Calculated properties

K$_2$BaAcF$_8$ (I-4m2) / DFT (r2SCAN) / DOS at the Fermi level: 1.30 per eV per atom
Tl$_2$Ra$_3$O$_6$ (I4/mmm) / DFT (r2SCAN) / DOS at the Fermi level: 0.075 per eV per atom
Rh$_2$HfGe (I4/mmm) / DFT (r2SCAN) / DOS at the Fermi level: 0.21 per eV per atom
K3Ca2PtO6 (C2/m) / DFT (r2SCAN) / DOS at the Fermi level: 0.52 per eV per atom
Zr$_6$Ti$_{12}$O (R-3m) / DFT (r2SCAN) / DOS at the Fermi level: 0.88 per eV per atom
La$_4$PdGa (C2/c) / DFT (r2SCAN) / DOS at the Fermi level: 0.88 per eV per atom
Cs$_2$RbZnF$_6$ (Fm-3m) / DFT (r2SCAN) / DOS at the Fermi level: 0.65 per eV per atom
Hf4Sn2CN (P-3m1) / DFT (r2SCAN) / DOS at the Fermi level: 0.32 per eV per atom
La2Pt7Al12 (P-6) / DFT (r2SCAN) / DOS at the Fermi level: 0.24 per eV per atom
ScZrGaAl (P2/m) / DFT (r2SCAN) / DOS at the Fermi level: 0.56 per eV per atom
In2GaTe4 (I-42m) / r2SCAN+rVV10 / DOS at the Fermi level: 0.34 per eV per atom
GdCo$_{12}$B$_6$ (R-3m) / DFT (r2SCAN) / DOS at the Fermi level: 0.58 per eV per atom
Fe$_2$Co$_3$Zn (Cmmm) / DFT (r2SCAN) / DOS at the Fermi level: 0.42 per eV per atom
NbW (Cmmm) / DFT (r2SCAN) / DOS at the Fermi level: 0.60 per eV per atom
YSc$_3$Al$_8$ (R3m) / DFT (r2SCAN) / DOS at the Fermi level: 0.57 per eV per atom
Hf$_4$O (Fdd2) / DFT (r2SCAN) / DOS at the Fermi level: 0.42 per eV per atom